Computed values

[r²SCAN + spin-orbit coupling] Ba3 S2 Se1 (P-3m1, No. 164), free holes: S (600 K, doping 1e+18 cm⁻³) = 701 uV/K, S (600 K, doping 1e+19 cm⁻³) = 503 uV/K, S (600 K, doping 1e+20 cm⁻³) = 312 uV/K, S (600 K, doping 1e+21 cm⁻³) = 150 uV/K
[HSE06 + spin-orbit coupling] Na2Cd3(P2O7)2 (P-1), electrons: S (600 K, doping 1e+18 cm⁻³) = -486 uV/K, S (600 K, doping 1e+19 cm⁻³) = -291 uV/K, S (600 K, doping 1e+20 cm⁻³) = -119 uV/K
[HSE06 + spin-orbit coupling] alpha-GeSe (Pnma), holes: S (600 K, doping 1e+18 cm⁻³) = 650 uV/K, S (600 K, doping 1e+19 cm⁻³) = 452 uV/K, S (600 K, doping 1e+20 cm⁻³) = 261 uV/K, S (600 K, doping 1e+21 cm⁻³) = 99 uV/K
[r²SCAN + spin-orbit coupling] Ag2 In1 O4 Sc1 (P-3m1, No. 164), free holes (remark: The undoped crystal's own electrons and holes change the coefficient by 10 μV/K or more up to 10¹⁸ per cm³ at 900 K, and the second set's often at heavier doping and lower temperature too. Those values hang on the gap, and on giving electrons and holes the same relaxation time. r2SCAN usually makes a gap too narrow. HSE06 gives these bands a gap of 2.16 eV): S (600 K, doping 1e+18 cm⁻³) = 784 uV/K, S (600 K, doping 1e+19 cm⁻³) = 586 uV/K, S (600 K, doping 1e+20 cm⁻³) = 388 uV/K, S (600 K, doping 1e+21 cm⁻³) = 197 uV/K
[r²SCAN + spin-orbit coupling] Ag2SnTe2S (Cmc21), holes (remark: The undoped crystal's own electrons and holes change the coefficient by 10 μV/K or more up to 10¹⁹ per cm³ at 300 K, up to 10²⁰ at 600 K and up to 10²⁰ at 900 K, and the second set's often at heavier doping and lower temperature too. Those values, of which some even have their sign reversed, hang on the gap, and on giving electrons and holes the same relaxation time. r2SCAN usually makes a gap too narrow. HSE06 gives these bands a gap of 0.52 eV): S (600 K, doping 1e+18 cm⁻³) = -105 uV/K, S (600 K, doping 1e+19 cm⁻³) = 29 uV/K, S (600 K, doping 1e+20 cm⁻³) = 248 uV/K, S (600 K, doping 1e+21 cm⁻³) = 83 uV/K
[r²SCAN + spin-orbit coupling] Br4 Nb1 O1 Tl1 (C2, No. 5), free holes: S (600 K, doping 1e+18 cm⁻³) = 578 uV/K, S (600 K, doping 1e+19 cm⁻³) = 381 uV/K, S (600 K, doping 1e+20 cm⁻³) = 200 uV/K, S (600 K, doping 1e+21 cm⁻³) = 83 uV/K
[r²SCAN + spin-orbit coupling] thorium oxide selenide (ThOSe) (P4/nmm, No. 129), free holes (remark: The undoped crystal's own electrons and holes change the coefficient by 10 μV/K or more up to 10¹⁸ per cm³ at 900 K, and the second set's often at heavier doping and lower temperature too. Those values hang on the gap, and on giving electrons and holes the same relaxation time. r2SCAN usually makes a gap too narrow. HSE06 gives these bands a gap of 1.36 eV): S (600 K, doping 1e+18 cm⁻³) = 528 uV/K, S (600 K, doping 1e+19 cm⁻³) = 335 uV/K, S (600 K, doping 1e+20 cm⁻³) = 173 uV/K, S (600 K, doping 1e+21 cm⁻³) = 57 uV/K
[HSE06 + spin-orbit coupling] Cd2 Mg1 S1 Se2 (Cmc21, No. 36), n-type conduction: S (600 K, doping 1e+18 cm⁻³) = -364 uV/K, S (600 K, doping 1e+19 cm⁻³) = -178 uV/K, S (600 K, doping 1e+20 cm⁻³) = -55 uV/K